AgPtAuO4 (Imma) was studied in r2SCAN, where its unscreened plasma frequency equals 0.51 eV, its Fermi velocity v_F (rms) equals 0.79 ×10⁵ m/s, its bulk resistivity × electron mean free path equals 167 ×10⁻¹⁶ Ω m², its ħω_p,min equals 0.19 eV, its ω_p,max equals 0.69 eV and its best-axis ρλ equals 95.2 ×10⁻¹⁶ Ω m².
Within r2SCAN, La3Fe13B2 (P6/mmm) is found to have an average net Bader charge per La atom of 1.32 e, an average net Bader charge per Fe atom of -0.17 e and an average net Bader charge per B atom of -0.89 e.
Rb4Cd3SnCl12 (Im-3m) was studied in r2SCAN+rVV10, where its average Bader volume per Rb atom equals 30.8 Å^3, its average Bader volume per Cd atom equals 15.4 Å^3, its average Bader volume per Sn atom equals 19.3 Å^3 and its average Bader volume per Cl atom equals 32.7 Å^3.
C6H6AgNO2 (P2_1/c) was studied in r2SCAN+rVV10, where its average net Bader charge per Ag atom equals 0.73 e, its average net Bader charge per C atom equals 0.46 e, its average net Bader charge per O atom equals -1.22 e, its average net Bader charge per N atom equals -1.37 e and its average net Bader charge per H atom equals 0.05 e.
Within r2SCAN, Sc2Mg2Ti (I4/mmm) is found to have an unscreened Drude plasma energy of 2.58 eV, a lowest principal unscreened plasma frequency of 1.86 eV, a lowest plasmon energy of 12.95 eV, a plasmonic quality factor −ε_1/ε_2 at 633 nm of 0.37, an opaque-surface solar absorptance α_sol of 37 % and a visible light transmittance of a 10 nm film of 23 %.
CaSc2Ni3 (P4/mmm) was studied in r2SCAN, where its heat of formation equals -0.30 eV/atom.
Tl2Al2O(PO4)2 (P-1) was studied in r2SCAN + SOC, where its E_g (r2SCAN+SOC) equals 4.11 eV.
Within r2SCAN+rVV10, LiTlPuCl6 (P-31c) is found to have an energy above the convex hull of 24 meV/atom, a cohesive energy of 3.66 eV/atom, a crystal density of 4.22 g cm⁻³ and a DFT+SOC formation energy of -1.923 eV/atom.
Within r2SCAN, SnMo6S8 Chevrel phase is found to have an average Bader volume per Sn atom of 22.4 Å^3, an average Bader volume per Mo atom of 13.2 Å^3 and an average Bader volume per S atom of 22.7 Å^3.
Within r2SCAN+rVV10, K3PbNp3S8 (R-3m) is found to have a Np–S nearest-neighbor distance of 2.72 angstrom, a Pb–S nearest-neighbor distance of 2.92 angstrom and a K–S nearest-neighbor distance of 3.17 angstrom.
La2Ru2In (C2/c) was studied in r2SCAN (remark: metallic, and in good metals electrons carry most of the heat), where its ratio of bulk modulus to shear modulus equals 2.44, its longitudinal elastic wave velocity (v_l) equals 3.71 km s⁻¹, its transverse acoustic velocity equals 1.91 km s⁻¹, its average elastic wave velocity v_m equals 2.14 km s⁻¹, its θ_D equals 221 K and its theoretical minimum κ_L equals 0.50 W m⁻¹ K⁻¹.
Within r2SCAN+U shifted to the HSE06 gap, MgCo2Mn2O8 (Imm2) is found to have a n (E ∥ a, λ = 589 nm) of 2.39, a n_b(589 nm) of 2.45 and a refractive index along the c axis at 589 nm of 2.45.
Within r2SCAN+rVV10, C18H22I2N2O7 (C2) is found to have an energy separation ΔE to the next valence band of 0.00 eV.
Within r2SCAN shifted to the HSE06 gap, Na3Li2AtO6 (C2/m) is found to have an E_onset (direct absorption, α = 1/μm) of 3.30 eV, a calculated absorption onset energy minus bandgap of 0.43 eV, an E_onset (direct absorption, α = 10/μm) of 3.58 eV, a direct optical absorption coefficient α at λ = 589 nm of 0.00 per μm and an ideal solar conversion efficiency of a 0.5 micron thick PV cell without phonon-assisted absorption of 2.3 %.
Na4Ti5O12 (P-3) was studied in r2SCAN, where its heat of formation equals -2.98 eV/atom.
Within r2SCAN, YMgSi (P-62m) is found to have an average net Bader charge per Y atom of 1.48 e, an average net Bader charge per Mg atom of 1.46 e and an average net Bader charge per Si atom of -2.93 e.